First-principles data

Within optB88-vdW, the (100) HfRuPdGa surface (I-4m2) (4.2-Å-thick slab) is found to have an electron work function of 4.23 eV.
A two-dimensional (2D) nanosheet of SbSe2 (P-3m1) (5-layer-thick film) was studied in HISS, where its density of states within about 0.2 eV of the Fermi energy equals 0.463 states/eV per atom.
Zr5NbB5 (C2/m) was studied in hybrid DFT (HSE06), where its cell volume per atom equals 15.2 A^3/atom.
the (10-10) Sc3RhAl3Sn2 surface (P-62m) (12.0-Å-thick slab) was studied in DFT-PBEsol, where its density of states within about 0.2 eV of the Fermi energy equals 0.548 states/eV per atom.
the (001) PtAu8 surface (I4/mmm) (8.1-Å-thick slab) was studied in DFT (r2SCAN), where its density of states within about 0.2 eV of the Fermi energy equals 0.289 states/eV per atom.
Si substituting for Al (next to 6 Al, 4 Cu and 4 Rh) in RhCu2Al3 (P4/mmm) (1 out of 12) was studied in r²SCAN+SOC, where its ΔE_sub equals 1.09 eV.
Within DFT-PBEsol, a neutral C interstitial in Sr2Ti2O5 (P4/mmm) (36 atoms/cell) is found to have a density of states within about 0.4 eV of the Fermi energy of 0.290 states/eV per atom.
the (100) LaPdCuSn2 surface (P4/nmm) (9.0-Å-thick slab) was studied in r²SCAN+rVV10, where its density of states within about 0.2 eV of the Fermi energy equals 0.601 states/eV per atom.
NaTlO2 (I4_1/amd) was studied in r²SCAN+rVV10, where its computed direct band gap equals 1.794 eV.
the (101) V5W4Cr surface (P4/mmm) (11.8-Å-thick slab) was studied in hybrid DFT (HSE06), where its density of states within about 0.2 eV of the Fermi energy equals 0.600 states/eV per atom.
A neutral As antisite on the Te site (3-fold site) in As10Te3 (R-3m) (supercell size: 52 atoms, chemical potential limit: As-rich) was studied in DFT (LDA) (remark: doubtful: it includes the strain energy of another functional's geometry), where its defect formation enthalpy ΔHf equals 0.20 eV.
the (110) SrHN surface (I4mm) (10.6-Å-thick slab) was studied in HLE17, where its electron affinity (EA) equals 1.38 eV.
Within r²SCAN+rVV10, SrCaGa4 (F-43m) is found to have a heat of formation of -0.47 eV per atom.
CaMg2Cu2 (I4/mmm) was studied in DFT-PBEsol, where its lowest zone-center optical phonon frequency (negative if imaginary) equals 113.6 cm^-1.
Within hybrid DFT (HSE06), La2ZrTiSi2 (P-4m2) is found to have a computed energy band gap of 0.00 eV.
the (110) Co7Pt3 surface (C2/m) (14.0-Å-thick slab) was studied in DFT-PBEsol, where its density of states within about 0.2 eV of the Fermi energy equals 1.206 states/eV per atom, its spin polarization near EF equals -66.15 % and its maximum local spin moment equals 1.940 μ_B.
Within DFT-PBEsol, TaV2Ru (F-43m) is found to have a density of states within about 0.4 eV of the Fermi energy of 0.744 states/eV per atom.
A (001) film of Ti2TaNb8 (about 12 Å thick (on the ordered crystal's own axes), with V for the outermost Nb) was studied in DFT-PBEsol, where its mean nearest-neighbour (NN) spacing equals 2.662 Å, its thickness t measured between outermost atomic centres equals 10.88 Å and its distance from a substituted site to the nearest host atom in the film equals 2.466 Å.
Mg2Ge2P3Sb (C2) was studied in hybrid DFT (HSE06), where its harmonic average of the effective mass of holes over crystal directions equals 0.261 mₑ.
the (11-20) BeZn4S3Te2 surface (R3m) (5.9-Å-thick slab) was studied in EV93, where its ionization energy equals 5.17 eV.
Within MACE-MPA-0 (machine-learned potential), N substituting for C in MgZr3C2 (P6_3/mmc) (1 out of 12) is found to have a ΔE_sub of -1.64 eV.
FeCo3Pd2 (P-3m1) was studied in DFT (r2SCAN), where its lowest zone-center optical phonon frequency (negative if imaginary) equals 56.15 cm^-1.
A two-dimensional (2D) nanosheet of Hg4TeSO8 (P2) (2-layer-thick film) was studied in HSE06@PBE (remark: doubtful), where its electron affinity (EA) equals 5.93 eV.
Within r²SCAN+D3(BJ), Cl substituting for F (next to 1 As) in CuAsF5 (C2/c) (1 in 20) (remark: not the ground state) is found to have a net spin magnetisation per cell of 4 μ_B and a maximum local spin moment of 0.788 μ_B.
Within DFT-PBEsol, Cd3SbBr3 (Pm-3m) is found to have a computed energy band gap of 0.00 eV.
A (100) slab of CaPd4In2 (slab thickness of about 12 Å, indexed in the ordered cell, Ca atoms nearest the surface replaced with Sr) was studied in DFT-PBEsol, where its mean nearest-neighbour (NN) spacing equals 2.666 Å, its thickness t measured between outermost atomic centres equals 10.76 Å and its distance from a substituted site to the nearest host atom in the film equals 2.930 Å.
Within hybrid DFT (HSE06), W substituting for In in zinc blende indium(III) arsenide (F-43m) (1 out of 16) (remark: doubtful: the moment doesn't fit the electron count, so bands are partly filled on this k-mesh) is found to have a net spin magnetisation per cell of 1.25 μ_B and a maximum local spin moment of 0.915 μ_B.
Within HSEsol, IrF3 (R-3c) is found to have a computed energy band gap of 3.11 eV.
Within BEEF-vdW, rock salt niobium(IV) carbide is found to have a density of states within about 0.4 eV of the Fermi energy of 0.379 states/eV per atom.
Within TASK, a (10-10) slab of Ca2YGa6 (approximately 13 Å in thickness, {11-20}-oriented with respect to the parent hexagonal axes) is found to have an electron work function of 3.91 eV.
the (100) AgCu6 surface (Immm) (3.9-Å-thick slab) was studied in HISS (remark: doubtful), where its electron work function equals 4.29 eV.
Within PET-OMat-S (machine-learned potential), the (010) surface of IrRh2In3 (Cmmm) (19.7 Å film) is found to have a surface formation energy of 1.06 J/m^2.